Simulation summary

γ′-Ni4N, under biaxial strain of +0.5% in the (110) plane by DFT (PBE) → density of states within about 0.2 eV of the Fermi level 1.585 states/eV per atom, spin polarisation near the Fermi level -61.89 %, largest spin moment on one atom 0.712 μB, energy relative to the unstrained cell 0.368 meV/atom, mean in-plane stress, positive in tension 0.987 GPa
TiSc3N4 (Pm-3m) by DFT (PBE) (remark: doubtful) → density of states within about 0.2 eV of the Fermi level 0.162 states/eV per atom
InGaNAs (R3m), -2% biaxial strain in the (0001) plane by DFT (PBE) → density of states within about 0.2 eV of the Fermi level 0.119 states/eV per atom, energy relative to the unstrained cell 8.957 meV/atom, mean in-plane stress, positive in tension -3.656 GPa
L11 PtCu, in the NiPt lattice by DFT (PBEsol) (remark: doubtful) → density of states within about 0.2 eV of the Fermi level 0.403 states/eV per atom
hcp Ag (P63/mmc), started as hcp by DFT (PBEsol) → density of states within about 0.2 eV of the Fermi level 0.280 states/eV per atom, mean Fermi velocity 13.39 10⁵ m/s, shear modulus (Hill average) 35.90 GPa, Young's modulus (Hill average) 97.86 GPa, energy relative to the fcc structure 4.54 meV/atom, Poisson's ratio (Hill average) 0.363 [measured: Ag (Fm-3m): shear modulus = 30.3 GPa (293 K, isotropic aggregate), Poisson's ratio = 0.367 (293 K, isotropic aggregate); Ag (fcc, Fm-3m): Young's modulus = 75.8 GPa (average)]
GeScSbSe2Te2 (I-4m2), uniaxially strained by +2.4% along [001] by DFT (PBEsol) (remark: doubtful) → density of states within about 0.2 eV of the Fermi level 0.180 states/eV per atom
Au2Bi2PNCl2 (R3m), at 4.5 GPa by DFT-LDA → density of states within about 0.2 eV of the Fermi level 0.303 states/eV per atom
Ta2HfGe6 (C222), under biaxial strain of -2% in the (100) plane by DFT (r2SCAN) → density of states within about 0.2 eV of the Fermi level 0.236 states/eV per atom, energy relative to the unstrained cell 17.54 meV/atom, mean in-plane stress, positive in tension -8.680 GPa
NiCo2Cu (Pmm2) by DFT (PBEsol) → density of states within about 0.2 eV of the Fermi level 1.093 states/eV per atom, mean Fermi velocity 2.524 10⁵ m/s, spin polarisation near the Fermi level -71.02 %, largest spin moment on one atom 1.675 μB
VMoS4 (P-6m2), under biaxial strain of -0.8% in the (0001) plane by PBE+D3(BJ) → density of states within about 0.2 eV of the Fermi level 0.321 states/eV per atom, spin polarisation near the Fermi level -31.62 %, largest spin moment on one atom 0.587 μB, energy relative to the unstrained cell 1.788 meV/atom, mean in-plane stress, positive in tension -2.074 GPa
TaGaS2Se2 (P2/m) by PBE+D3(BJ) → density of states within about 0.2 eV of the Fermi level 0.196 states/eV per atom
Pd5Ta (F-43m) by DFT (r2SCAN) → density of states within about 0.2 eV of the Fermi level 0.483 states/eV per atom
WTe2, sheet, -0.75% biaxial strain in its plane by DFT (r2SCAN) → density of states within about 0.2 eV of the Fermi level 0.123 states/eV per atom, energy relative to the unstrained cell 1.874 meV/atom, mean in-plane stress, positive in tension -1.087 N/m
AlGaNP (Pmm2), (010) biaxial strain, ε∥ = +1%, ε⊥ = 0 by rVV10 (remark: doubtful) → density of states within about 0.2 eV of the Fermi level 0.031 states/eV per atom
Cu4PdNiSn2 (Pmm2), -2% biaxial strain in the (001) plane by DFT (PBEsol) → density of states within about 0.2 eV of the Fermi level 0.380 states/eV per atom, energy relative to the unstrained cell 7.465 meV/atom, mean in-plane stress, positive in tension -4.327 GPa
AgPtCoRu (Pmmm), at a pressure of 1.5 GPa by LDA (VWN) → density of states within about 0.2 eV of the Fermi level 1.627 states/eV per atom, mean Fermi velocity 2.523 10⁵ m/s, spin polarisation near the Fermi level -18.79 %, largest spin moment on one atom 1.500 μB
WTaC2 (R-3m) by DFT (PBEsol) → density of states within about 0.2 eV of the Fermi level 0.381 states/eV per atom, mean Fermi velocity 7.343 10⁵ m/s
Sn8AuPd (C222) by revPBE → density of states within about 0.2 eV of the Fermi level 0.452 states/eV per atom
Si (Pm-3m) by SCC-DFTB (tight binding) → density of states within about 0.2 eV of the Fermi level 0.498 states/eV per atom, mean Fermi velocity 11.03 10⁵ m/s
RuFe (P4/mmm), uniaxially strained by +1% along [100] by DFT (PBEsol) (remark: doubtful) → density of states within about 0.2 eV of the Fermi level 1.346 states/eV per atom, mean Fermi velocity 4.438 10⁵ m/s, energy relative to the unstrained cell 1.655 meV/atom, uniaxial stress, positive in tension 4.855 GPa
AlRuLa2O6 (I4/m), under biaxial strain of +1% in the (001) plane by DFT (PBEsol) → density of states within about 0.2 eV of the Fermi level 0.420 states/eV per atom, spin polarisation near the Fermi level -84.56 %, largest spin moment on one atom 0.539 μB, energy relative to the unstrained cell 2.282 meV/atom, mean in-plane stress, positive in tension 3.167 GPa
MoCrN2 (P-3m1) by DFT (PBE) → density of states within about 0.2 eV of the Fermi level 0.645 states/eV per atom, mean Fermi velocity 4.531 10⁵ m/s
SrCd3O4 (Pm-3m), on the lattice of SrEu3O4 by r2SCAN+rVV10 (remark: doubtful) → density of states within about 0.2 eV of the Fermi level 0.018 states/eV per atom
TlSe (P6_3/mmc), under biaxial strain of +0.5% in the (0001) plane by DFT (PBEsol) → density of states within about 0.2 eV of the Fermi level 0.518 states/eV per atom, mean Fermi velocity 5.596 10⁵ m/s
Ti3VSi2Ge2 (Pmmm) by AM05 → density of states within about 0.2 eV of the Fermi level 0.688 states/eV per atom
TaNbCN (P3m1) by DFT (PBE) → density of states within about 0.2 eV of the Fermi level 0.400 states/eV per atom, mean Fermi velocity 4.525 10⁵ m/s
VTa4TiC4 (C2/m) by DFT (PBE) → density of states within about 0.2 eV of the Fermi level 0.256 states/eV per atom
WC2 (P6_222) by DFT (PBE) → density of states within about 0.2 eV of the Fermi level 0.324 states/eV per atom
MoVTaSi6 (P2) by DFT (PBE) → density of states within about 0.2 eV of the Fermi level 0.405 states/eV per atom
Li2NiAlO4 (C2/m), +1.5% biaxial strain in the (001) plane by optB88-vdW → density of states within about 0.2 eV of the Fermi level 0.207 states/eV per atom, spin polarisation near the Fermi level 99.92 %, largest spin moment on one atom 0.740 μB
Cu5Ni2 (C2/m), under biaxial strain of -3% in the (001) plane by DFT (PBEsol) → density of states within about 0.2 eV of the Fermi level 0.593 states/eV per atom
Cd2Mg2SeTe3 (Pmmm) by DFT (r2SCAN) (remark: doubtful) → density of states within about 0.2 eV of the Fermi level 0.136 states/eV per atom